DFT results

| Crystal | Case | Method | Remark | Mn impurity moment [μB] |
|---|---|---|---|---|
| Mn at the Σ17 (530)[001] symmetric tilt grain boundary in bcc Mo | substituting for Mo, 3.46 solute atoms per nm² | GGA-PBEsol | the functionals differ on the solute's moment | 0.00 |